First-principles data

formula, space group, system, functional, remark, result
PtGe2, Pnnm, "(110) surface, 16.9 Å film", HSEsol, -, "near-Fermi-level density of states (DOS, window half-width ≈ 0.4 eV) 0.273 states/eV per atom"
BaZn2AlGe (barium zinc aluminum germanide), I4mm, "(1 0 0) surface, 13.3 Å film", OFR2, -, vacuum work function 3.25 eV
Hf5Se8 (hafnium selenide), C2/m, -, PBEsol, -, cell volume per atom 22.6 Å³ per atom
Ag2Cr2SbS6, C2/m, "(0 1 0) surface, 10.7 Å film", LDA, -, ionization potential 5.29 eV
Mg2NiCu, Fm-3m, "(110) surface, 8.7 Å film", LDA, -, "near-Fermi-level density of states (DOS, window half-width ≈ 0.2 eV) 0.484 states/eV per atom"
ZrTiMoCu, F-43m, -, r²SCAN+rVV10, -, "near-Fermi-level density of states (DOS, window half-width ≈ 0.4 eV) 0.734 states/eV per atom"
Zr-Ga-Sn compound Zr5GaSn2, C2/c, "neutral antisite Zr on the Sn sublattice, 32-atom cell, from the pure elements", MS1, doubtful: it includes the strain energy of another functional's geometry, defect formation energy 2.50 eV
Ni-Cu-Al compound NiCu2Al2, -, "thin (0001)-oriented layer, about 10 Å thick (on the ordered crystal's own axes), with Mn for the outermost Al", PBEsol, -, net spin moment 1.46 μB per atom
SiS2, Pna21, "(1 1 0) surface, 13.9 Å film", optB88-vdW, -, electron affinity (EA) 5.35 eV
SrI2-type EuI2, -, "(0 0 1) surface, 8.1 Å film", PBEsol, -, ionization potential 2.94 eV
Y2AgZn3Ga4, P-4m2, -, LDA, -, "near-Fermi-level density of states (DOS, window half-width ≈ 0.4 eV) 0.351 states/eV per atom"
Hf-Ti-Mo-Cu compound HfTiMoCu, P4mm, "(1 1 0) surface, 9.1 Å film", r²SCAN, -, computed band gap Eg 0.00 eV
In2Ga3AlN6 (indium gallium aluminum nitride), R3, "C substitutional on N (site 4 of 4), 1 in 12", r²SCAN, -, a-axis lattice constant 5.752 Å; cell parameter along the c axis 15.91 Å; average distance from the impurity site to the 4 nearest atoms 2.057 Å; ΔV_atom/V_atom 0.885 %
WNbS2Se2, C2/m, -, LDA, -, computed band gap Eg 0.00 eV
Rh-In compound RhIn2, Fm-3m, "(3 1 1) surface, 11.4 Å film", r²SCAN, -, specific surface energy 1.25 J/m²
MgVO2, I41/amd, "Mo substituting for V, 1 in 8", r²SCAN, -, net spin magnetic moment per cell 1 Bohr magnetons; largest single-site spin moment (m_max) 2.310 Bohr magnetons
CuHgCo2S4 (copper mercury cobalt sulfide), P2/m, -, PET-OMat-S (machine-learned potential), -, cell volume per atom 17.4 Å³ per atom
Sc-Ru-Sn compound Sc6Ru5Sn, Immm, "(0 0 1) surface, 20.3 Å film", r²SCAN, -, vacuum work function 3.96 eV
Bi2La6AsTe3, P-1, "Pb substitutional on Bi, 1 in 6", r²SCAN+SOC, -, "near-Fermi-level density of states (DOS, window half-width ≈ 0.4 eV) 0.435 states/eV per atom"
HfMnAs2O8, I-4m2, "neutral antisite Mn on the As sublattice (site 2 of 2), 36-atom cell", M05-2X, not the ground state, computed electronic gap between occupied and empty levels 5.009 eV; net spin magnetic moment per cell 17 Bohr magnetons; largest single-site spin moment (m_max) 4.621 Bohr magnetons
Ga2SeS, Pm, "2D form, 1 layer", HSE12s, -, computed minimum direct band gap 3.142 eV
Pd-Au compound Pd5Au, C2/m, -, mBEEF, -, "near-Fermi-level density of states (DOS, window half-width ≈ 0.2 eV) 1.673 states/eV per atom"
MgCdSSe, P4/mmm, "(110) surface, 16.3 Å film", r²SCAN, -, ionization potential 5.11 eV
Sc-Pd-Pt-Bi compound Sc2PdPt8Bi, I4/mmm, far pair, r²SCAN, -, "near-Fermi-level density of states (DOS, window half-width ≈ 0.4 eV) 0.492 states/eV per atom; pair binding energy (negative = bound) -0.025 eV"